Calculated properties

Q: What does PBEsol give for hexagonal C2PTa4Zn (No. 187)?
A: The energy of formation is -0.64 eV/atom.

Task: estimate the revTPSS result for HfGaAl2 (P4/mmm).
Answer: energy of formation -0.41 eV/atom

Q: What does PBEsol give for NaK2I3 (P-3m1)?
A: The energy of formation is -1.55 eV/atom.

Task: estimate the AM05 result for tetragonal CsInS2 (No. 140).
Answer: energy of formation -0.87 eV/atom

Task: estimate the r2SCAN+rVV10 result for rhombohedral Ba2Ir2Zn (No. 166).
Answer: energy of formation -0.23 eV/atom

Task: estimate the SCAN result for Ti2RhAl8 (P4/mmm) (remark: doubtful: it includes the strain energy of another functional's geometry).
Answer: energy of formation -0.55 eV/atom

Q: What does r2SCAN give for tetragonal As4CdMgSn2 (No. 82)?
A: The energy of formation is -0.31 eV/atom.

Task: estimate the LDA result for trigonal GeMo2 (No. 164).
Answer: energy of formation 0.09 eV/atom

Q: What does HSE06 give for tetragonal IrO4Ta (No. 109)?
A: The energy of formation is -1.97 eV/atom.

Q: What does PET-OMat-S (machine-learned potential) give for rhombohedral Cr3N2 (No. 166)?
A: The energy of formation is -0.35 eV/atom.

Task: estimate the LDA result for monoclinic Cu2Ir (No. 12).
Answer: energy of formation 0.19 eV/atom

Task: estimate the r2SCAN result for orthorhombic AgZnZr2 (No. 25).
Answer: energy of formation -0.12 eV/atom

Q: What does PET-OMAD-S (machine-learned potential) give for monoclinic In4N3P (No. 8)?
A: The energy of formation is 0.07 eV/atom.

Task: estimate the PBEsol result for Ta2Ti2Ir3Rh (Fmmm).
Answer: energy of formation -0.66 eV/atom

Q: What does PET-OMAD-S (machine-learned potential) give for orthorhombic Ir2MoTa (No. 65)?
A: The energy of formation is -0.45 eV/atom.

Task: estimate the LDA result for monoclinic Bi3ScSe4Te2 (No. 8) (remark: doubtful: it includes the strain energy of another functional's geometry).
Answer: energy of formation -0.57 eV/atom

Q: What does MS-PBEl give for cubic Cu2GaZr (No. 225)?
A: The energy of formation is -0.36 eV/atom.

Q: What does LDA give for Cu2PS4 (I-42m) (remark: doubtful: it includes the strain energy of another functional's geometry)?
A: The energy of formation is -0.34 eV/atom.

Task: estimate the PBEsol result for In4PAsSb2 (I-42m).
Answer: energy of formation -0.11 eV/atom

Task: estimate the LDA result for orthorhombic Bi2PdSn (No. 65).
Answer: energy of formation -0.01 eV/atom

Q: What does TPSS give for tetragonal silver aluminium telluride (No. 84)?
A: The energy of formation is -0.25 eV/atom.

Task: estimate the MACE-MPA-0 (machine-learned potential) result for tetragonal Nb2Tl (No. 139).
Answer: energy of formation 0.22 eV/atom

Task: estimate the HSE06 result for In2Ga2BSb5 (I-4m2).
Answer: energy of formation 0.02 eV/atom

Q: What does RPA@r2SCAN give for monoclinic Bi2FO4Tl (No. 12) (remark: doubtful: it includes the strain energy of another functional's geometry)?
A: The energy of formation is -1.35 eV/atom.